r2SCAN+rVV10 gives the reaction H2O(g) → O(surface) + H2(g) on O-covered Pt(111) at a coverage of 5.0 O atoms/nm², starting from the clean surface (0.80 nm² cell) (remark: this method missed its lab check; r2SCAN+rVV10's magnetism here may be an artefact) an average reaction energy from zero to this coverage of 1.26 eV.
RPBE//rev-vdW-DF2 gives atomic O adsorbed on Si-terminated tetragonal MoSi2(112) precovered with 16.9 Si per nm² (1.24 nm² cell) (remark: the same calculation in rev-vdW-DF2 missed its lab check on clean surfaces; the surface itself rearranges; the layer rearranges into a lower form than its reference) an E_f (vs. H2O(g), H2(g)) of -1.32 eV and a ΔΔE_ads vs. clean surface (positive = weaker binding) of -0.85 eV.
r2SCAN+rVV10 gives the band of the rock of CH3 bonded to C (mixed with the Hf-N stretch of N bonded to two C and Hf; the 4th highest in wavenumber of 4 such; one mode per cell) at the reacting site after the step O-H* + Hf(NEtMe)4 → O-Hf(NEtMe)3* + HNEtMe on amorphous SiO2 with 4.1 OH per nm² (1.5 nm² cell) (remark: one small patch, and a learned potential made the glass; the product may have lower forms) a proportion of the band due to the named motion of 44 %.
transition-state theory on HSE06-D3(BJ)//r2SCAN+rVV10 gives the reaction NH2* + MeSO3H → O3SMe* + NH3 (MeSO3H = methanesulfonic acid) on amorphous Si3N4 film surface with NH2 and NH site densities of 4.3 and 4.3 nm⁻², respectively (1.16 nm² cell, gas at 10 Pa) (remark: not checked against measurements; its edge-sharing tetrahedra may be unusually reactive; one patch of a glass that a learned potential made; the slab has a lower form) an Arrhenius activation energy of the gaseous product's desorption step, 250 °C of 0.24 eV and a 250 °C desorption rate constant of the gaseous product, as log10(k/s⁻¹) of 12.2.
DFT (PBEsol) gives m-HfO2 (space group P21/c) with substitutional La at 6.25% and Y at 6.25% of cation sites plus charge-compensating vacancies at 3.12% of O sites (stress-free, one quasi-random Hf28La2Y2O62 cell) (remark: not checked against measurements) an energy referenced to the polar Pca21 structure of -24.4 meV per formula unit.
ωB97X-D3(BJ) gives the gas-phase reaction HfCpCl3 + SiH(NH2)3 → HfHCpCl2 + SiCl(NH2)3 (second reactant: a molecular model of a hydride on nitride; surface modeled: silicon nitride) a Hf–Cl bond distance (reacting bond, first reactant) of 2.35 Å, a Hf-Cl Mayer BO (reacting bond, reactant 1) of 1.10, a Hirshfeld partial charge on the Hf atom of the first reactant of 0.56 e, a length of the reacting Si–H bond in the second reactant of 1.49 Å, a second-reactant Mayer bond order for the Si–H bond that undergoes reaction of 0.95 and a q(Si) (Hirshfeld, second reactant) of 0.42 e.
scalar-relativistic Hartree-Fock predicts that an isolated pair of neutral V and I atoms (lowest electronic state found, relative to the separate atoms) (remark: not checked against measurements) has a potential energy of interaction with the atoms 0.7 Å apart of 648.3 eV, a potential energy of interaction with the atoms 0.8 Å apart of 412.3 eV, a potential energy of interaction with the atoms 0.9 Å apart of 274.3 eV, a potential energy of interaction with the atoms 1 Å apart of 184.9 eV, a potential energy of interaction with the atoms 1.1 Å apart of 123.4 eV and a potential energy of interaction with the atoms 1.2 Å apart of 82.35 eV.
PBEsol ΔSCF on r2SCAN+rVV10 geometries gives a Si atom (in SiH; bonded to H, and to 3 Ir of the surface) of reacted SiH3 (split into SiH (on Ir) and 2 × H (on Ir)) on pristine Ir(111) (coverage 0.98 per nm²) (remark: not checked against measurements; other products may be lower) a Si 2p3/2 binding energy shift relative to Si bonded to 4 H in gas-phase SiH4, with the work function of the adsorbate-free surface added of -1.59 eV.